Calculated properties

We ran r2SCAN meta-GGA on K2Ag2GeS4 (Fddd) and found that its bulk modulus is 25 GPa.